## O interstitial near the amorphous ZrO₂/amorphous Al₂O₃ interface, distance to interface 1 = 2.7 Å, in a-ZrO₂, local coordination 1 Al + 1 O at q = +2, 3 Al at q = -2
TASK results
remark: one site in one model; shallow levels aren't counted; includes a wider rearrangement of the stack; the defect moves or rebonds away from this site; its depth differs with its charge
stable charge with the Fermi level at the VBM of amorphous ZrO2: 1 e
stable charge with the Fermi level at the CBM of amorphous ZrO2: -2 e